DFT results

At the DFT-r2SCAN level, a substitutional carbon impurity at the nitrogen site (C_N) (site 2 of 2) in B3N2P (space group #156) (site fraction 1/8) shows a density of states N(E) averaged over approximately EF ± 0.4 eV of 0.040 states/eV per atom.
According to DFT-PBEsol, the (100) surface plane of Pb4AuCo (space group #97) (10.3 Å thick) (remark: doubtful: it includes the strain energy of another functional's geometry) has a specific surface energy of 0.50 J m⁻².
According to DFT-PBEsol, the (11-20) surface of B2NP (space group R3m) (4.3 Å film) has a specific surface energy of 1.12 J m⁻².
According to PW91, Hg substituting for Al in ScAlCl6 (space group R-3) (1 in 4) has a cell spin magnetic moment of 1 Bohr magnetons and a maximum local spin moment of 0.085 Bohr magnetons.
According to PBE0@PBE, the (100) surface plane of GeSiN2O (space group #4) (19.2 Å thick) has an ionisation energy of 8.17 eV.
According to rev-vdW-DF2, a substitutional aluminum impurity at the hafnium site (Al_Hf) in ordered Ti0.5Hf0.5Se2 (space group #164) (site fraction 1/4) has a substitutional energy of 2.33 eV.
According to HSE06@PBE, the (010) surface of SnSiO4 (space group Cmmm) (6.4 Å film) has an ionisation energy of 8.85 eV.
According to DFT (LDA), the (110) surface of AlTaO4 (space group C2/m) (3.6 Å film) has an EA of 3.59 eV.